First-principles data

When high-temperature WLa₂O₆ ((001) biaxial strain, ε∥ = -2.25%, ε⊥ = 0) is calculated with r2SCAN+rVV10 (remark: doubtful), the hole mass (harmonic mean over directions) is 2.405 m_e.

When tetragonal AlGaAs₂ (space group P-4m2) (shear strain of +3.6% between the [100] and [001] directions) is calculated with AM05, the hole mass (harmonic mean over directions) is 0.160 m_e, the energy relative to the unstrained cell is 4.922 meV/atom and the shear stress is 1.911 GPa.

When AgAlSe2O8 (space group C2/m) is calculated with PBEsol (remark: doubtful), the hole mass (harmonic mean over directions) is 4.668 m_e.

We ran r²SCAN on rhombohedral Ga₂Y₂Sc₃N₇ (space group R3m) (-2.4% biaxial strain parallel to (0001)) and found that its hole mass (harmonic mean over directions) is 0.590 m_e, its energy relative to the unstrained cell is 20.68 meV/atom and its mean in-plane stress, positive in tension is -11.96 GPa.

When tetragonal Zn₄Na₂KCsP₄ (space group I4mm) is calculated with PBEsol (remark: doubtful), the hole mass (harmonic mean over directions) is 0.463 m_e.

We ran PBEsol on NaCu7O4 (space group C2/m) (remark: doubtful) and found that its hole mass (harmonic mean over directions) is 0.988 m_e.

When orthorhombic C₅H₇Br₂N₅ (space group Pnma) (in the C₅H₇Cl₂N₅ lattice) is calculated with r2SCAN+D3(BJ)+SOC, the hole mass (harmonic mean over directions) is 1.693 m_e.

We ran optB88-vdW on triclinic C₄H₅BrN₂O (space group P-1) and found that its hole mass (harmonic mean over directions) is 3.235 m_e.

We ran r2SCAN-L on tetragonal Li₄OBr₂ (space group I4/mmm) ((110) biaxial strain, ε∥ = +2%, ε⊥ = 0) (remark: doubtful) and found that its hole mass (harmonic mean over directions) is 2.626 m_e.

When monoclinic LiSeAsO (space group Cm) is calculated with optPBE-vdW (remark: doubtful), the hole mass (harmonic mean over directions) is 0.178 m_e.

When CdI2-type SiS₂ (shear strain of +6.75% between the [0001] and [11-20] directions) is calculated with r2SCAN+D3(BJ) (remark: doubtful), the hole mass (harmonic mean over directions) is 0.614 m_e.

When Ba3Lu2O6 (space group I4/mmm) is calculated with MS0, the hole mass (harmonic mean over directions) is 1.520 m_e.

When orthorhombic Hg₂Cd₃S₅ (space group Imm2) ((001) biaxial strain, ε∥ = +1.5%, ε⊥ = 0) is calculated with PBEsol (remark: doubtful: the gap is so narrow that the bands may be inverted), the hole mass (harmonic mean over directions) is 0.112 m_e.

When triclinic C₃H₆N₈O₆ (space group P-1) (under 1 GPa) is calculated with r2SCAN+rVV10 (remark: doubtful), the hole mass (harmonic mean over directions) is 4.734 m_e.

We ran mBJ on CuAu-ordered InGaP2 (space group P-4m2) (+1.2% biaxial strain in the (001) plane) and found that its hole mass (harmonic mean over directions) is 0.282 m_e.

When CsKIn2F6 (space group R3) is calculated with PBEsol, the hole mass (harmonic mean over directions) is 1.620 m_e.

We ran MVS on Cd3PbSeTe3 (space group P3m1) (remark: doubtful) and found that its hole mass (harmonic mean over directions) is 0.479 m_e.

We ran PBEsol on In2Al4P3As3 (space group P3m1) and found that its hole mass (harmonic mean over directions) is 0.222 m_e.

When rhombohedral HfSrF₆ (space group R-3) is calculated with GAM (remark: doubtful), the hole mass (harmonic mean over directions) is 6.384 m_e.

When orthorhombic TaLuO₄ (space group Cmc2₁) ([001] axis strained uniaxially by +1%) is calculated with TASK, the hole mass (harmonic mean over directions) is 1.833 m_e.

We ran r²SCAN on CaZrSeO6 (space group P312) (+1.6% biaxial strain in the (11-20) plane, other dimensions held) (remark: doubtful) and found that its hole mass (harmonic mean over directions) is 5.396 m_e.

We ran rVV10 on C4H6AuF6N2P (space group Pa-3) (+2% uniaxial strain along [110], other dimensions held) (remark: doubtful: the cells may differ in a second way, such as a distortion that only some of them made, so their differences needn't come from the stated change) and found that its hole mass (harmonic mean over directions) is 7.274 m_e and its energy relative to the unstrained cell is -0.031 meV/atom.

When rhombohedral Zn₂ScSbO₆ (space group R3) is calculated with HSE06 (remark: doubtful), the hole mass (harmonic mean over directions) is 3.258 m_e.

We ran PBEsol on wadsleyite (Mg2SiO4) (space group Imma) (+3.6% biaxial strain in the (001) plane) (remark: doubtful: two programs disagree under PBEsol) and found that its hole mass (harmonic mean over directions) is 2.127 m_e.

When triclinic C₂₈H₁₂F₄N₄O₂S₂ (space group P-1) (under 3 GPa) is calculated with LDA (remark: doubtful: the gap is so narrow that the bands may be inverted), the hole mass (harmonic mean over directions) is 1.047 m_e.

When rhombohedral SbNi₂GaO₆ (space group R3) is calculated with r²SCAN (remark: doubtful), the hole mass (harmonic mean over directions) is 4.069 m_e.

When orthorhombic Zr₄Sr₄O₁₁ (space group Amm2) is calculated with TPSS (remark: doubtful: the gap is so narrow that the bands may be inverted), the hole mass (harmonic mean over directions) is 0.926 m_e.

We ran HSE06 on CsNaTlPO4 (space group I-4) (remark: doubtful) and found that its hole mass (harmonic mean over directions) is 5.030 m_e.

When LiAg2PCl6 (space group R3) is calculated with r2SCAN-L (remark: doubtful), the hole mass (harmonic mean over directions) is 1.738 m_e.

When rhombohedral Sc₂NaSbO₆ (space group R3) (in the NaSc₂BiO₆ lattice) is calculated with PBEsol (remark: doubtful), the hole mass (harmonic mean over directions) is 6.848 m_e.

When triclinic ZnAg₂Br₂I₂ (space group P1) is calculated with r²SCAN, the hole mass (harmonic mean over directions) is 0.685 m_e, the shear modulus (Hill average) is 5.72 GPa, the Young's modulus (Hill average) is 15.36 GPa, the Poisson's ratio (Hill average) is 0.342 and the longitudinal speed of sound in a polycrystal is 2.182 km/s.

When rhombohedral YKCl₂Br₂ (space group R3m) is calculated with PBEsol, the hole mass (harmonic mean over directions) is 1.054 m_e.